Relaxed structures from a DFT study of Ta on Zr's site next to interstitial H in ZrO2 (P21/c)

They can include metastable forms, forms that only their symmetry keeps from distorting, and reference structures, such as a clean host or a free molecule. Many lattices were held, and may come from another functional. Learned potentials proposed many of the starting structures, and made any amorphous part.

A supercell with the defect (1 H, 48 O, 1 Ta and 23 Zr atoms, charge -1, net moment 1 μB), relaxed in r2SCAN:
73
Lattice="-6.0151 5.2249 5.2704 -6.0151 -5.2249 5.2704 3.43 0 10.5114" pbc="T T T"
O -3.483 0.894 3.44
Zr -1.783 -0.23 3.747
Zr -4.672 -2.839 4.154
Zr -4.687 2.404 4.15
O -2.969 -1.7 4.531
O -1.095 1.269 5.145
O -5.653 3.933 5.343
O -5.775 -1.254 5.399
O -0.61 -1.262 5.383
O -3.897 -3.51 6.078
O -3.899 1.72 6.069
Zr -2.199 -2.379 6.382
Zr -2.188 2.83 6.357
Zr -5.126 0.249 6.791
Zr 0.061 0.217 6.812
O -3.396 -0.881 7.116
O -6.698 -3.882 7.768
O -1.52 1.329 7.777
O -6.682 1.392 7.753
O -6.205 -1.337 8.019
O -1.047 -1.349 8.01
O -6.231 3.923 7.989
O -4.357 -4.342 8.697
O -9.488 0.904 8.689
O -4.36 0.895 8.724
O 0.817 0.86 8.741
Zr -7.776 -0.207 8.983
Zr -2.628 -0.224 9.008
Ta 2.518 -0.231 9.071
Zr -5.544 -2.837 9.423
Zr -5.56 2.409 9.413
O -8.94 -1.731 9.71
O -3.814 -1.742 9.716
O -3.839 3.515 9.744
O -7.116 1.276 10.395
O -1.995 1.269 10.416
O -6.627 -1.268 10.643
O -1.474 -1.278 10.634
H 1.803 -0.246 10.717
O -4.793 -3.484 11.346
O 0.348 1.736 11.353
O -4.817 1.771 11.371
Zr -3.052 -2.405 11.636
Zr -3.07 2.851 11.658
Zr -11.132 0.223 12.046
Zr -5.969 0.206 12.047
Zr -0.836 0.214 12.062
O -4.233 -0.866 12.318
O -9.411 -0.898 12.364
O -4.199 4.406 12.404
O 0.743 -1.032 12.488
O -2.43 -3.898 13.05
O -7.555 1.332 13.037
O -2.404 1.336 13.038
O -7.08 -1.366 13.27
O -1.947 -1.354 13.282
O -1.891 3.888 13.261
O -5.281 0.759 13.987
Zr -8.642 -0.232 14.264
Zr -3.499 -0.225 14.272
Zr -6.406 -2.856 14.698
Zr -6.391 2.355 14.662
O -4.561 3.253 14.764
O -4.661 -1.768 14.966
O -2.77 -3.894 15.646
O -8.001 1.256 15.677
O -2.808 1.263 15.657
O -7.502 -1.276 15.906
O -5.656 1.74 16.564
Zr -3.964 2.936 16.792
Zr -3.918 -2.392 16.881
Zr -6.86 0.222 17.32
O -5.102 -0.863 17.585

A supercell with the defect (1 H, 48 O, 1 Ta and 23 Zr atoms, charge -1, net moment 1 μB), relaxed in HSE06:
73
Lattice="-6.0151 5.2249 5.2704 -6.0151 -5.2249 5.2704 3.43 0 10.5114" pbc="T T T"
O -3.473 0.911 3.419
Zr -1.791 -0.23 3.746
Zr -4.67 -2.843 4.155
Zr -4.686 2.406 4.151
O -2.983 -1.682 4.544
O -1.083 1.27 5.136
O -5.789 -1.254 5.407
O -0.626 -1.265 5.392
O -5.654 3.92 5.353
O -3.883 1.699 6.045
O -3.879 -3.535 6.054
Zr -2.205 -2.38 6.379
Zr -2.192 2.832 6.351
Zr 0.065 0.22 6.819
Zr -5.119 0.254 6.79
O -3.41 -0.903 7.134
O -6.665 1.391 7.746
O -6.684 -3.879 7.763
O -1.512 1.329 7.768
O -1.064 -1.351 8.019
O -6.216 -1.336 8.026
O -6.245 3.927 7.998
O -4.343 -4.321 8.673
O -9.476 0.919 8.674
O -4.344 0.917 8.701
O 0.81 0.882 8.723
Zr -7.777 -0.209 8.981
Zr -2.633 -0.227 9.005
Ta 2.516 -0.234 9.079
Zr -5.54 -2.84 9.423
Zr -5.556 2.408 9.413
O -8.948 -1.716 9.726
O -3.828 -1.721 9.737
O -3.853 3.536 9.764
O -7.1 1.275 10.386
O -1.975 1.268 10.404
O -1.49 -1.278 10.643
O -6.637 -1.269 10.651
H 1.818 -0.24 10.739
O -4.78 -3.507 11.324
O -4.799 1.747 11.346
O 0.354 1.729 11.339
Zr -3.057 -2.402 11.634
Zr -3.071 2.856 11.656
Zr -11.13 0.222 12.046
Zr -5.964 0.209 12.046
Zr -0.833 0.219 12.064
O -4.249 -0.893 12.342
O -9.424 -0.92 12.382
O -4.215 4.382 12.424
O 0.739 -1.034 12.491
O -2.407 -3.891 13.038
O -7.541 1.33 13.028
O -2.397 1.334 13.029
O -7.093 -1.365 13.277
O -1.957 -1.35 13.288
O -1.898 3.881 13.258
O -5.264 0.783 13.963
Zr -8.649 -0.236 14.26
Zr -3.499 -0.227 14.271
Zr -6.402 -2.854 14.701
Zr -6.395 2.349 14.667
O -4.588 3.26 14.799
O -4.676 -1.747 14.988
O -2.755 -3.887 15.648
O -2.794 1.261 15.646
O -7.992 1.253 15.67
O -7.518 -1.276 15.91
O -5.653 1.725 16.556
Zr -3.972 2.943 16.788
Zr -3.919 -2.39 16.882
Zr -6.854 0.221 17.327
O -5.11 -0.877 17.604

A supercell with the defect (1 H, 48 O, 1 Ta and 23 Zr atoms, charge -1, net moment 1 μB), relaxed in PBEsol:
73
Lattice="-6.0151 5.2249 5.2704 -6.0151 -5.2249 5.2704 3.43 0 10.5114" pbc="T T T"
O -3.475 0.898 3.433
Zr -1.778 -0.233 3.741
Zr -4.669 -2.839 4.153
Zr -4.683 2.392 4.155
O -2.968 -1.7 4.528
O -1.094 1.266 5.142
O -5.658 3.941 5.332
O -5.779 -1.257 5.401
O -0.612 -1.261 5.379
O -3.904 -3.501 6.079
O -3.895 1.722 6.067
Zr -2.195 -2.372 6.383
Zr -2.178 2.839 6.361
Zr 0.055 0.216 6.803
Zr -5.128 0.256 6.793
O -3.395 -0.878 7.116
O -6.681 1.395 7.749
O -6.692 -3.876 7.762
O -1.501 1.331 7.78
O -6.21 -1.335 8.019
O -1.043 -1.349 8.006
O -6.232 3.922 7.983
O -4.356 -4.345 8.7
O -9.49 0.906 8.683
O -4.356 0.895 8.719
O 0.837 0.83 8.762
Zr -7.776 -0.215 8.984
Zr -2.62 -0.232 9.009
Ta 2.51 -0.239 9.068
Zr -5.543 -2.842 9.425
Zr -5.561 2.399 9.411
O -8.942 -1.728 9.718
O -3.813 -1.747 9.719
O -3.84 3.511 9.746
O -7.118 1.272 10.393
O -2.001 1.27 10.418
O -6.625 -1.268 10.642
O -1.481 -1.277 10.635
H 1.806 -0.246 10.734
O 0.355 1.73 11.346
O -4.795 -3.482 11.354
O -4.818 1.771 11.364
Zr -3.051 -2.399 11.639
Zr -3.071 2.854 11.656
Zr -5.971 0.213 12.048
Zr -11.129 0.229 12.053
Zr -0.844 0.222 12.055
O -4.23 -0.86 12.32
O -9.412 -0.897 12.367
O -4.205 4.405 12.407
O 0.744 -1.023 12.481
O -7.557 1.335 13.038
O -2.394 1.343 13.038
O -2.448 -3.912 13.064
O -7.076 -1.365 13.273
O -1.945 -1.36 13.283
O -1.915 3.899 13.286
O -5.274 0.768 13.983
Zr -8.637 -0.241 14.268
Zr -3.497 -0.231 14.268
Zr -6.412 -2.862 14.703
Zr -6.401 2.345 14.657
O -4.562 3.282 14.751
O -4.661 -1.773 14.964
O -2.765 -3.922 15.63
O -8.001 1.255 15.679
O -2.806 1.266 15.653
O -7.499 -1.282 15.915
O -5.652 1.745 16.553
Zr -3.964 2.949 16.79
Zr -3.921 -2.38 16.881
Zr -6.867 0.235 17.318
O -5.115 -0.872 17.59

A supercell with the defect (1 H, 48 O, 1 Ta and 23 Zr atoms, charge -1, net moment 1 μB), relaxed in RPBE:
73
Lattice="-6.0151 5.2249 5.2704 -6.0151 -5.2249 5.2704 3.43 0 10.5114" pbc="T T T"
O -3.493 0.872 3.467
Zr -1.776 -0.234 3.745
Zr -4.673 -2.837 4.156
Zr -4.683 2.396 4.151
O -2.955 -1.721 4.514
O -1.108 1.266 5.15
O -5.642 3.947 5.331
O -5.764 -1.253 5.395
O -0.596 -1.256 5.374
O -3.921 -3.476 6.113
O -3.913 1.749 6.097
Zr -2.195 -2.374 6.386
Zr -2.18 2.836 6.358
Zr 0.053 0.22 6.805
Zr -5.128 0.253 6.793
O -3.379 -0.851 7.092
O -6.71 -3.88 7.77
O -1.526 1.333 7.784
O -6.695 1.397 7.755
O -6.193 -1.341 8.011
O -1.031 -1.349 8.002
O -6.218 3.918 7.978
O -4.375 -4.373 8.733
O -9.501 0.886 8.71
O 0.814 0.822 8.772
O -4.379 0.867 8.754
Zr -7.77 -0.208 8.981
Zr -2.623 -0.226 9.011
Ta 2.514 -0.237 9.064
Zr -5.545 -2.838 9.424
Zr -5.563 2.406 9.411
O -8.924 -1.751 9.686
O -3.794 -1.773 9.689
O -3.82 3.483 9.716
O -7.133 1.274 10.4
O -2.014 1.268 10.425
O -6.612 -1.262 10.633
O -1.461 -1.276 10.63
H 1.796 -0.27 10.719
O -4.815 -3.451 11.38
O 0.341 1.746 11.373
O -4.839 1.801 11.399
Zr -3.051 -2.401 11.639
Zr -3.07 2.85 11.656
Zr -5.972 0.211 12.047
Zr -11.129 0.227 12.054
Zr -0.843 0.215 12.06
O -9.392 -0.87 12.339
O -4.212 -0.829 12.288
O -4.186 4.433 12.37
O 0.747 -1.025 12.48
O -7.572 1.338 13.045
O -2.408 1.342 13.044
O -2.454 -3.903 13.064
O -7.064 -1.369 13.264
O -1.938 -1.361 13.279
O -1.89 3.891 13.269
O -5.298 0.736 14.013
Zr -8.635 -0.237 14.268
Zr -3.5 -0.226 14.271
Zr -6.412 -2.861 14.701
Zr -6.398 2.352 14.658
O -4.542 3.247 14.719
O -4.643 -1.799 14.936
O -2.778 -3.915 15.642
O -8.013 1.255 15.685
O -2.818 1.264 15.661
O -7.485 -1.277 15.906
O -5.66 1.76 16.572
Zr -3.961 2.947 16.783
Zr -3.918 -2.387 16.88
Zr -6.863 0.23 17.318
O -5.092 -0.846 17.559
